Calculated properties

| crystal | symmetry | system | method | remark | result |
|---|---|---|---|---|---|
| RuOBr3 + Br channel of gas-phase RuOBr4 dissociation | - | - | CCSD(T)//ωB97X-D3(BJ) | not checked against measurements; some of this molecule's thresholds have a large triples correction | bond dissociation energy at 0 K 1.22 eV |
| amorphous indium gallium oxide with an atomic In:Ga ratio of 3:1 | - | O atom (bonded to 3 In; 3.18 Å from the defect) at an O vacancy (charge +2; the missing O was bonded to 2 In and 1 Ga; nearest metals In at 2.1 Å, Ga at 2.4 Å, In at 2.8 Å, In at 3.1 Å and In at 3.5 Å) | r2SCAN | such values missed their lab check; a learned potential made the glass; includes a lasting rearrangement of the glass | quadrupole coupling C_Q of ¹⁷O 6.44 MHz; field-gradient asymmetry η 0.36 |
| OH adsorbate on W(110) | - | - | rev-vdW-DF2 | this method missed its lab check | formation energy (against H2O(g) and H2(g)) -1.31 eV |
| amorphous indium zinc oxide with an atomic In:Zn ratio of 1:5 | - | Zn atom (bonded to 4 O; 3.17 Å from the defect) at an O vacancy (charge +2; the missing O was bonded to 4 Zn; nearest metals Zn at 2.0 Å, Zn at 2.4 Å, Zn at 2.4 Å, Zn at 2.5 Å and Zn at 3.2 Å) | LAK on r²SCAN geometries | such values missed their lab check; a learned potential made the glass; includes a lasting rearrangement of the glass; the sign means little, as η is near 1 | quadrupole coupling C_Q of ⁶⁷Zn -16.6 MHz |
| amorphous multicomponent oxide with In, Ga and Zn cations in a mole ratio of 5:1:3 | - | In atom (with a share of the trapped electrons; neighbours O at 2.17, 2.21, 2.30, 2.34 and 2.39 Å; nearest metal Zn at 3.11 Å; 2.78 Å from the defect) at interstitial H (charge -1; as a hydroxyl; nearest metals Zn at 2.4 Å, In at 2.6 Å, In at 2.7 Å, In at 2.7 Å and In at 2.8 Å) | r2SCAN | a learned potential made the glass; it may ionize in a larger cell; metals trap two of the electrons, and in HSE06 such forms are almost never as stable as charge +1 | gain of s electrons in the atom's sphere (relative to the same atom without the defect) 0.07 |
| clean Cu2O(111) slab | - | Cl atom (in Cl3Hf; bonded to Hf) of the adsorbed product of the step HfCl4 → HfCl3* + Cl*, coverage 0.81 per nm² | r²SCAN ΔSCF on r²SCAN+rVV10 geometries | not checked against measurements; another termination may be more stable; the surface is metastable, as it has a lower form; the product may have lower forms | initial-state part of the Cl 2p3/2 shift (relative to Cl bonded to Hf in gaseous HfCl4) -1.23 eV |
| TaF5 on clean α-Al2O3(0001) | - | coverage 0.73 per nm², intact | r²SCAN+rVV10 | - | shortest bond from adsorbate Ta to surface O 2.09 Å; shortest bond from adsorbate F to surface Al 1.77 Å; largest change in Ta-F bond length on adsorption 0.324 Å |
| non-crystalline HfO2 with 6.7 surface OH groups per square nanometer | - | tetrakis(tert-butoxo)hafnium adsorbed on a full inhibitor layer of acetylacetone (enol) (bound by Hacac + OH* → C5H7O2* + H2O; 3.3 per nm²), 1.19 nm² cell, gas at 10 Pa | transition-state theory on HSE06-D3(BJ)//r²SCAN+rVV10 | not checked against measurements; crowded by its periodic images; one patch of a glass that a learned potential made; with estimated vibrations | log10 of the equilibrium fractional coverage by the intact molecule, ignoring reactions (250 °C) -7.5 |
| a parallel bilayer of WS2 in AbA BcB stacking | - | at -1% biaxial strain, sites lettered from the bottom, anions in capitals | HSE06 on r²SCAN+rVV10 geometries | not checked against measurements | valence band maximum relative to the vacuum above (at Γ) -5.848 eV; share of the valence band maximum on layer 1 from the bottom 47 %; share of the valence band maximum on layer 2 from the bottom 53 %; conduction band minimum relative to the vacuum above (at 0.53 of the way from Γ to K) -3.709 eV; share of the conduction band minimum on layer 1 from the bottom 57 %; share of the conduction band minimum on layer 2 from the bottom 42 % |
| antimony substituting for tin in a free-standing black-phosphorus-like puckered SnSe monolayer | - | - | r²SCAN+rVV10 | the same atoms are lower as another defect; an unsure charge correction; such values missed their lab check | transition level above valence band (-1/-2) 1.80 eV; transition level below conduction band (-1/-2) -0.41 eV; transition level relative to the vacuum level (-1/-2) -2.86 eV |
| ZrSi | Cmcm | 0.2 at.% excess Zr | RPBE + transition-state theory with r²SCAN vibrations | the same calculation in r2SCAN missed its lab check on diffusion in compounds; a lower path may exist | Arrhenius activation energy at 300 °C of the net-transport (not tracer) diffusivity of Si (along b) 4.13 eV; log10 of the net-transport (not tracer) diffusivity of Si in cm²/s at 100 °C (along b) -58.0; log10 of the net-transport (not tracer) diffusivity of Si in cm²/s at 300 °C (along b) -38.4; log10 of the net-transport (not tracer) diffusivity of Si in cm²/s at 400 °C (along b) -33.1 |
| α-quartz silicon(IV) oxide | - | native O interstitial next to a H interstitial defect (O_i–H_i), net spin 0 μB at charge +1 and 1 μB at charge 0, in a metastable form at charge 0 | HISS | a lower electronic state was found; one vibration describes it poorly; such barriers missed their lab check, and real ones can be far lower | classical capture barrier from the configuration-coordinate curves (electron capture at charge +1) 0.01 eV; Marcus capture barrier (electron capture at charge +1) 0.08 eV; classical capture barrier from the configuration-coordinate curves (hole capture at charge 0) 0.30 eV; Marcus capture barrier (hole capture at charge 0) 0.19 eV |